- ZnOsPd₆ (P4/mmm): PBEsol+DMFT highest long-lived on-site d-electron moment in the paramagnetic (PM) phase 0.042 Bohr magnetons, maximum equal-time d-shell moment 0.774 Bohr magnetons, ratio of the quasiparticle effective mass to the band mass 1.035
- GaAl₄P₄As (R3m): TM atomic volume 20.6 Å³ per atom
- In3GaP4 (Amm2), +2.25% biaxial strain in the (001) plane, other dimensions held: PBEsol E_strain 10.97 meV atom⁻¹, mean in-plane normal stress in the tension-positive convention 3.152 GPa
- In₂BiS₄ (Imma), +3% uniaxial strain along [010]: PET-MAD-S 1.6 (machine-learned potential) (remark: doubtful: it relaxed to a cell whose proportions differ from the given one's by over 8%) atomic volume 25.7 Å³ per atom
- Cd₂SeTe (Pmmn): WC calculated band gap 0.00 eV
- Hf2MnCo3 (P63/mmc): PET-OMat-S (machine-learned potential) (remark: not the ground state) formation enthalpy -0.37 eV/atom
- NaLiWO4 (I-4): PBE0 calculated minimum vertical band gap 7.542 eV
- PbZn₃Se₂Te₂ (Pmm2), on the lattice of CdZn3Se2Te2: HSE06 calculated minimum vertical band gap 1.958 eV
- Ni5Al6 (Immm), -1% biaxial strain in the (001) plane: PET-OMat-S (machine-learned potential) atomic volume 12.6 Å³ per atom
- Hf2TaVGe2 (Immm): MACE-MPA-0 (machine-learned potential) Hill shear modulus 75.92 GPa, modulus of elasticity (Hill average) 197.8 GPa, νH 0.303, aggregate compressional wave velocity VP 4.789 km/s, shear sound speed (polycrystalline) 2.546 km/s, Debye characteristic temperature from elastic data 327.2 K
- YPO4 (P6222): PBEsol formation enthalpy -2.93 eV/atom
- SrAgCl₆ (R3̄m): LAK electronic density of states near the Fermi level (within about 0.2 eV) 0.266 states/eV per atom